Calculated properties

Formula, Case, Theory, Remark, Result
the transition state of the gas-phase protolysis SiH2I2 + CH3OH → SiHI2OCH3 + H2, singlet path, ωB97X-D3(BJ), -, length of the breaking Si–H bond 1.71 Å; Si-H Mayer bond order (breaking bond) 0.57; length of the breaking H–O bond 1.14 Å; H-O Mayer bond order (breaking bond) 0.49; Si···O separation in the nascent bond 1.79 Å; Mayer bond order between the bond-forming Si and O atoms 0.77
first transition state in the aqueous cleavage of the Si-H bond of SiH(GeH3)2-H (a cluster model of SiGe) by OH⁻, "3 further explicit waters, etchant at 1 mol/L, associative path; at this point: Si-O forms", B3LYP-D4/C-PCM, -, r(Si–H_leaving) 1.528 Å; imag. freq. (abs. value) 120 1/cm; interatomic distance r(Si-O) for the developing bond 2.342 Å; angle θ between the incipient bond and the bond to the leaving group (LG) 179 degrees
first transition state in the aqueous cleavage of the Si-H bond of SiH(SiH3)2-H (a cluster model of silicon) by F⁻, "1 further explicit water, etchant at 1 mol/L, associative path; at this point: Si-F forms", B3LYP-D4/C-PCM, -, r(Si–H_leaving) 1.486 Å; imag. freq. (abs. value) 97 1/cm; interatomic distance r(Si-F) for the developing bond 2.220 Å; angle θ between the incipient bond and the bond to the leaving group (LG) 82 degrees
saddle point for the gas-phase SiH2Cl2 + Si2Cl6 → SiHCl2SiCl3 + SiHCl3 silylation reaction, singlet reaction channel, ωB97X-D3(BJ), -, length of the breaking Si–H bond 1.63 Å; Si-H Mayer bond order (breaking bond) 0.42; interatomic distance of the Si–Si bond undergoing cleavage 2.79 Å; MBO of the breaking Si–Si bond 0.42; Si···Si distance (forming bond) 2.74 Å; Mayer bond-order index for the developing Si-Si bond 0.43
second transition state in the aqueous cleavage of the Si-H bond of Si(SiH3)2(OH)-H (a cluster model of silicon) by HF, "3 further explicit waters, etchant at 1 mol/L, associative path; at this point: Si-H breaks and H transfer", B3LYP-D4/C-PCM, -, r(Si–H_leaving) 1.829 Å; imag. freq. (abs. value) 924 1/cm
the transition state of the gas-phase reaction MoH2Cp2 + Si(OH)(OSiH3)3 → MoHCp2(OH) + SiH(OSiH3)3, singlet path; second reactant: a molecular model of a lone silanol; surface modeled: silica, ωB97X-D3(BJ), -, Si···H separation in the nascent bond 1.57 Å; Mayer bond order between the bond-forming Si and H atoms 0.70
gaseous SiH(NHtBu), name: (tert-butylamido)hydridosilicon, ωB97X-D3(BJ), -, center-to-ligand Si-H separation 1.531 Å; interatomic distance d(Si-N) 1.707 Å; H–Si–N interatomic angle 93 degrees
intermediate in the aqueous cleavage of the Si-H bond of Si-H on the dimer of a nine-atom cage cut from Si(100) and capped with H (a cluster model of silicon) by water, "3 further explicit waters, in pure water, associative path; at this point: adduct", B3LYP-D4/C-PCM, -, r(Si–H_leaving) 1.497 Å; d(Si–O) of the new bond 1.909 Å; bond angle between the newly attached and departing groups 89 degrees
second intermediate in the aqueous cleavage of the Si-H bond of SiH3-H by OH⁻, "3 further explicit waters, etchant at 1 mol/L, associative path; at this point: with the bond broken and a new group on the center", B3LYP-D4/C-PCM, -, r(Si–H_leaving) 3.455 Å; d(Si–O) of the new bond 1.647 Å; bond angle between the newly attached and departing groups 36 degrees
saddle point for the gas-phase SiH(CH3)3 + Si2H6 → CH3Si(CH3)2SiH3 + SiH4 silylation reaction, singlet reaction channel, ωB97X-D3(BJ), -, Si···H separation in the nascent bond 1.63 Å; Mayer bond order between the bond-forming Si and H atoms 0.46
gaseous SiH2FBr⁺, "doublet, cation of: bromofluorosilane", ωB97X-D3(BJ), -, center-to-ligand Si-H separation 1.467 Å; interatomic distance d(Si-F) 1.561 Å; interatomic distance d(Si-Br) 2.382 Å; Br–Si–F interatomic angle 104 degrees; Br–Si–H interatomic angle 98 degrees; smallest ∠(F–Si–H) 114 degrees
gaseous SiH3(CF3)⁺, "doublet, cation of: (trifluoromethyl)silane", ωB97X-D3(BJ), the ion is at best metastable, center-to-ligand Si-H separation 1.469 Å; interatomic distance d(Si-C) 2.385 Å; C–Si–H interatomic angle 96 degrees; H-Si-H bond angle 119 degrees
second transition state in the aqueous cleavage of the Si-H bond of Si(SiH3)3-H (a cluster model of silicon) by NH3, "3 further explicit waters, etchant at 1 mol/L, direct path with no adduct; at this point: H transfer", B3LYP-D4/C-PCM, -, r(Si–H_leaving) 3.506 Å; imag. freq. (abs. value) 645 1/cm
"first transition state in the aqueous cleavage of the Si-H bond of SiH-H on an edge of a ten-atom cage cut from silicon and capped with H, as on a (100) face (a cluster model of silicon) by F⁻", "3 further explicit waters, etchant at 1 mol/L, associative path; at this point: Si-F forms", B3LYP-D4/C-PCM, -, r(Si–H_leaving) 1.485 Å; imag. freq. (abs. value) 110 1/cm; interatomic distance r(Si-F) for the developing bond 2.204 Å; angle θ between the incipient bond and the bond to the leaving group (LG) 80 degrees
gaseous SiH2(NEt2)2, -, PBE0-D3(BJ), -, r(Si-H) between the central atom and the ligand 1.490 Å; r(Si-N) between the central atom and the ligand 1.713 Å; IAO atomic charge at the Si center 1.03 e; QTAIM atomic charge q(Si) at the central atom 2.95 e
the second transition state in the aqueous cleavage of the Si-H bond of SiHF2-H by HF, "3 further explicit waters, etchant at 1 mol/L, associative path; at this point: Si-H breaks and H transfer", B3LYP-D4/C-PCM, -, r(Si–H_leaving) 1.741 Å; imag. freq. (abs. value) 680 1/cm
gaseous SiH3(iBu), name: isobutylsilane, ωB97X-D3(BJ), -, center-to-ligand Si-H separation 1.488 Å; center-to-ligand Si-C separation 1.876 Å; smallest ∠(C–Si–H) 110 degrees; widest angle at silicon between Si–C and Si–H bonds 112 degrees; narrowest H–Si–H angle 108 degrees; largest hydrogen–silicon–hydrogen bond angle 109 degrees
the second intermediate in the aqueous cleavage of the Si-H bond of Si(GeH3)2(OH)-H (a cluster model of SiGe) by OH⁻, "3 further explicit waters, etchant at 1 mol/L, associative path; at this point: with the bond broken and a new group on the center", B3LYP-D4/C-PCM, -, r(Si–H_leaving) 3.452 Å
third transition state in the aqueous cleavage of the Si-H bond of Si(NH2)3-H (a cluster model of hydrogen-rich nitride or polysilazane) by water, "3 further explicit waters, in pure water, associative path; at this point: Si-H breaks", B3LYP-D4/C-PCM, -, r(Si–H_leaving) 2.398 Å; imag. freq. (abs. value) 415 1/cm
gaseous SiH2BrI⁻, "doublet, anion of: bromoiodosilane", ωB97X-D3(BJ), -, center-to-ligand Si-H separation 1.490 Å; interatomic distance d(Si-Br) 2.433 Å; interatomic distance d(Si-I) 2.711 Å; Br–Si–H interatomic angle 97 degrees; Br–Si–I interatomic angle 160 degrees; H-Si-H bond angle 107 degrees
first transition state in the aqueous cleavage of the Si-H bond of Si(OSiH3)3-H (a cluster model of silicon's native oxide) by HF2⁻ with NH4⁺, "3 further explicit waters, etchant at 1 mol/L, its parts already together, associative path; at this point: Si-F forms", B3LYP-D4/C-PCM, -, r(Si–H_leaving) 1.456 Å; imag. freq. (abs. value) 92 1/cm; interatomic distance r(Si-F) for the developing bond 2.329 Å; angle θ between the incipient bond and the bond to the leaving group (LG) 74 degrees
formation of PtH(SiHCl2)Cl2(CO)2 from PtCl2(CO)2 and SiH2Cl2 by gas-phase oxidative addition, -, ωB97X-D3(BJ), -, Si–H distance in the product (broken bond) 2.80 Å; Mayer bond order (MBO) of the cleaved Si–H bond in the product 0.04; length of the new platinum–silicon bond in the reaction product 2.33 Å; MBO of the newly formed Pt–Si bond in the product 0.77; length of the new platinum–hydrogen bond in the reaction product 1.56 Å; MBO of the newly formed Pt–H bond in the product 0.79
the second transition state in the aqueous oxidation of the Si-H bond of Si(SiH3)(PH2)(OH)-H (a cluster model of silicon with phosphorus) by H2O2, "3 further explicit waters, etchant at 1 mol/L, multistep oxidation; at this point: H-O forms, Si-H breaks, O-O breaks and H transfer", B3LYP-D4/C-PCM, -, r(Si–H_leaving) 1.602 Å; imag. freq. (abs. value) 592 1/cm
transition state for conversion of SiH3N(CH3)2 and HI into SiH2IN(CH3)2 and H2 by homogeneous vapor-phase protonolysis, singlet reaction channel, ωB97X-D3(BJ), -, length of the breaking Si–H bond 1.78 Å; Si-H Mayer bond order (breaking bond) 0.33; length of the breaking H–I bond 2.18 Å; H-I Mayer bond order (breaking bond) 0.22; Si···I separation in the nascent bond 2.96 Å; Mayer bond order between the bond-forming Si and I atoms 0.52